r²SCAN run on Sc3IrPd2 (space group P4/mmm), 193Ir Mössbauer spectrum finished: Mössbauer quadrupole splitting of iridium = 0.17 mm/s, principal EFG component V_zz at the Ir site = 1.10 ×10²¹ V/m², Ir quadrupolar asymmetry parameter η_Q = 0.00
r²SCAN run on rhombohedral AuPt2Ca4 (space group R-3m), Au-197 Mossbauer data finished: Mössbauer quadrupole splitting of gold = -0.03 mm/s
r²SCAN run on tetragonal CuIrRu (space group P4/nmm), Ir-193 Mossbauer data finished: Mössbauer quadrupole splitting of iridium = 1.09 mm/s, principal EFG component V_zz at the Ir site = 7.05 ×10²¹ V/m², Ir quadrupolar asymmetry parameter η_Q = 0.00
r²SCAN run on orthorhombic Pt2IrLi (space group Cmmm), Ir-193 Mossbauer data finished: Mössbauer quadrupole splitting of iridium = 0.86 mm/s, principal EFG component V_zz at the Ir site = 5.43 ×10²¹ V/m², Ir quadrupolar asymmetry parameter η_Q = 0.44